[r2SCAN meta-GGA] trigonal Cd₂ZnSeTe₂ (P3m1), biaxially strained by +1.5% in the (0001) plane: elastic strain energy = 3.290 meV/atom, mean in-plane stress σ∥ (positive = tensile) = 1.228 GPa
[DFT (PBEsol)] monoclinic NbVMoO₈ (Cm): V/N = 13.3 Å3/atom
[DFT (PBE)] orthorhombic NbSe₂F (Amm2), under an applied pressure of 8 GPa: calculated Eg = 0.00 eV
[MACE-MPA-0 (machine-learned potential)] orthorhombic Fe₅Co₂Pd₂Ni (Amm2), ε_[100] = +1%, uniaxial: elastic strain energy = 0.344 meV/atom, uniaxial stress (+ tensile, − compressive) = 0.855 GPa
[HSE06@PBE] monoclinic KNbO₃ (C2/m): calculated Eg = 5.58 eV
[DFT (PBEsol)] tetragonal Fe₂Pt₃Ni₃ (P4mm), biaxially strained by +2% in the (001) plane: out-of-plane strain normal to (001) = -2.607 %
[DFT (PBE)] rhombohedral CdZnTe₂ (R3m), under an applied pressure of 0.5 GPa: lowest Γ-point phonon frequency excluding acoustic modes (imaginary reported as negative) = 32.24 cm⁻¹
[optB88-vdW] 8H-SiC, ε_[112̄0] = +1.5%, uniaxial: conduction-band effective mass = 0.40 m₀; vs experimental value: unstrained SiC (α, wurtzite, P63mc): electron mass 0.6 m_e